Calculated properties

r2SCAN+rVV10//rev-vdW-DF2 run on reaction Ir(MeCp)* + H* → Ir* + MeCpH* on Ir(111), MeCpH: 1-methylcyclopentadiene (remark: this method puts whole depositions too far uphill) finished: reaction energy (each species adsorbed separately) = 1.14 eV
optB88-vdW//rev-vdW-DF2 run on SiH4* → SiH3* + H* on Ru(10-11) (remark: not checked against measurements) finished: reaction energy (each species adsorbed separately) = -0.92 eV
HSE06-D3(BJ)//r2SCAN+rVV10 run on hydroxylated monoclinic HfO2(-111), with 2.3 terminal OH and 2.3 bridging OH per nm², reaction O-Hf(NEtMe)3* + O → O-Hf(NEtMe)2(NMeCHMe)* + OH (hydrogen abstraction by a radical; following O-H* + Hf(NEtMe)4 → O-Hf(NEtMe)3* + HNEtMe; the grafted Hf is bonded to two O of the surface), 1.31 nm² cell (remark: not checked against measurements) finished: reaction energy (from the separated reactants to the separated products) = -0.59 eV, reaction energy (from the separated reactants to the separated products, at the best site found) = -0.65 eV
r2SCAN on r2SCAN+rVV10 geometries run on SiBCN (amorphous, 8 at% H, model formula Si28B24N54C8H10), reaction Si-N + HF → Si-F + H-N of one molecule with one Si-N bond, at one 1.83 Å bond picked for a low product, with the attacked Si bonded to 3 N and 1 C, and the leaving N to 1 B and 2 Si at angles of 97° and 127° to the bond (remark: the same calculation in r2SCAN+rVV10 missed its lab check on reaction energies; the glass is a bond-switching model; this glass's gap and easiest reactions may be those of defects) finished: reaction energy (from the free gas and the empty glass, negative if favourable) = -2.90 eV
r2SCAN+rVV10 run on bare Mo(110), reaction C5H13O2Si* + H2O → C5H14O3Si + H* at a full inhibitor layer of trimethoxy(propyl)silane (bound by Si(nPr)(OMe)3 → SiC5H13O2* + CH2O* + ½ H2; 2.0 per nm²), 1.54 nm² cell (remark: this method missed its lab check on layers' densities and losses) finished: reaction energy (from the separated reactants to the adsorbed products) = -0.17 eV, reaction energy (from the separated reactants to the separated products) = 0.56 eV, reaction energy (from the separated reactants to the separated products, with the surface annealed) = 0.13 eV, desorption energy of the gaseous product = 0.73 eV
RPBE//rev-vdW-DF2 run on the reaction BH2Cl* → BHCl* + H* on W(110) (remark: not checked against measurements) finished: reaction energy (each species adsorbed separately) = -0.14 eV
RPBE//r2SCAN+rVV10 run on dimer-reconstructed clean (100) surface of germanium, p(2×2) with buckled dimers, etch step Cl2(g) → 2 Cl (each on 1 Ge) (Cl2 breaking its Cl-Cl bond), 1.28 nm² surface cell (remark: not checked against measurements) finished: reaction energy (from the separated reactants to the product) = -3.48 eV
RPBE//rev-vdW-DF2 run on reaction Nb(Cp)* → Nb(cyclo[CCHCHCHCH])* + H* on Si-terminated NbSi2(10-12) (remark: this method puts whole depositions too far uphill) finished: reaction energy (each species adsorbed separately) = 0.36 eV
optB88-vdW//rev-vdW-DF2 run on SiH2Br(ads) → SiH2(ads) + Br(ads) on Si-terminated tetragonal WSi2(112) (remark: not checked against measurements) finished: reaction energy (each species adsorbed separately) = -0.46 eV
r2SCAN+rVV10 run on amorphous SiO2 with 4.1 OH per nm², reaction O-H* + HfCpCl3 → O-HfCl3* + CpH (HfCpCl3 = trichloro(cyclopentadienyl)hafnium), 1.45 nm² cell (remark: not checked against measurements; includes a surface proton's move; one patch of a glass that a learned potential made; the reference surface relaxed to a lower form; the slab has a lower form) finished: reaction energy (from the separated reactants to the adsorbed products) = -1.15 eV, reaction energy (from the separated reactants to the separated products) = -0.46 eV, desorption energy of the gaseous product = 0.69 eV
rev-vdW-DF2//r2SCAN+rVV10 run on amorphous Al2O3 with 7.2 OH per nm², reaction O-H* + Mo(PhEt)2 → O-Mo(PhEt)(PhEt·H)* (Mo(PhEt)2 = bis(ethylbenzene)molybdenum) at a full inhibitor layer of acetic acid (bound by AcOH + OH* → C2H3O2* + H2O; 5.4 per nm²), 1.11 nm² cell (remark: not checked against measurements; a spectator ligand has slipped on or left its metal; one patch of a glass that a learned potential made; the reference layer relaxed to a lower form; the slab has a lower form) finished: reaction energy (from the separated reactants to the adsorbed products) = 2.60 eV
rev-vdW-DF2//r2SCAN+rVV10 run on Si(100)-2×1:H, with a single H on every dimer atom, reaction Si-H* + HfCp2Me2 → Si-Hf(C5H5)2Me* + CH4 (HfCp2Me2 = bis(cyclopentadienyl)dimethylhafnium), 1.18 nm² supercell (remark: not checked against measurements) finished: reaction energy (from the separated reactants to the adsorbed products) = -1.21 eV, reaction energy (from the separated reactants to the separated products) = -1.02 eV, desorption energy of the gaseous product = 0.19 eV
RPBE//rev-vdW-DF2 run on the reaction AlH* → Al* + H* on Al/Sc-terminated Al3Sc(111) (remark: this method puts whole depositions too far uphill) finished: reaction energy (each species adsorbed separately) = -0.19 eV
optB88-vdW//rev-vdW-DF2 run on *CH3C(C)CH → *CH3CC + *CH on the Si-terminated (110) facet of Mo5Si3 (remark: not checked against measurements) finished: reaction energy (each species adsorbed separately) = -0.05 eV
RPBE//rev-vdW-DF2 run on AlH(CH3)2* fragmentation step giving AlH(CH3)* + CH3* on an IrAl(110) slab with an Al/Ir mixed termination (remark: this method puts whole depositions too far uphill; a bond is so stretched that an adsorbate may be little more than its pieces) finished: reaction energy (each species adsorbed separately) = -0.32 eV
optB88-vdW//r2SCAN+rVV10 run on bare (100) face of TiN, reaction MoO2Cl2 → MoO2Cl* + Cl* at a full inhibitor layer of ethanethiol (bound by EtSH → C2H5S* + ½ H2; 5.0 per nm²), less one molecule per cell,, 1.78 nm² supercell (remark: not checked against measurements; its electronic state is in doubt; other bonds change too; the inhibitors move aside, over an unknown barrier) finished: reaction energy (from the separated reactants to the adsorbed products) = -2.68 eV
rev-vdW-DF2//r2SCAN+rVV10 run on Cu(111) (clean surface), reaction Si(nBu)(OH)3 → Si(nBu)(OH)2* + OH* (Si(nBu)(OH)3 = butyltrihydroxysilane), 0.88 nm² supercell (remark: not checked against measurements) finished: reaction energy (from the separated reactants to the adsorbed products, with the surface annealed) = 0.17 eV
RPBE//rev-vdW-DF2 run on the reaction Al(N(CH3)2)2I* → Al(N(CH3)2)2* + I* on Al-terminated Al3Ta(110) (remark: this method puts whole depositions too far uphill) finished: reaction energy (each species adsorbed separately) = 0.21 eV
RPBE//r2SCAN+rVV10 run on MgO(111) hydroxylated to 13.1 bridging OH per nm², reaction OH* + MeSO3H → O3SMe* + H2O (surface group's replacement), 0.91 nm² surface cell (remark: not checked against measurements) finished: reaction energy (from the separated reactants to the separated products) = -0.45 eV, reaction energy (from the separated reactants to the adsorbed products, before desorption) = -0.66 eV, desorption energy of the gaseous product = 0.21 eV
r2SCAN+rVV10//rev-vdW-DF2 run on dissociation of adsorbed CH3C(CH)OH into adsorbed CH3C(CH)O and H on the Al/Co-terminated CoAl(110) surface (remark: not checked against measurements; the slab's lower magnetic state isn't used) finished: reaction energy (each species adsorbed separately) = -0.66 eV
rev-vdW-DF2 run on dissociation of adsorbed SiH into adsorbed H and Si on Rh(111) (remark: not checked against measurements) finished: reaction energy (each species adsorbed separately) = -0.16 eV
rev-vdW-DF2 run on the reaction cyclo[CH2CH2CH2CHCH]* → cyclo[CH2CH2CHCHCH]* + H* on Ni-terminated δ-Ni2Si(100) (axes b < a < c) (remark: not checked against measurements) finished: reaction energy (each species adsorbed separately) = 0.39 eV
rev-vdW-DF2 run on AlF2I* ⟶ AlF2* + I* at the Al-terminated (110) facet of γ-phase TiAl (remark: this method puts whole depositions too far uphill) finished: reaction energy (each species adsorbed separately) = 0.26 eV
r2SCAN+rVV10//rev-vdW-DF2 run on *CH3N(CH2)CH2CH2N(CH3)CH3 → *CH3N(CH3)CH2CH2NCH3 + *CH2 on the Si-terminated (111) facet of CoSi2 (remark: not checked against measurements) finished: reaction energy (each species adsorbed separately) = -0.71 eV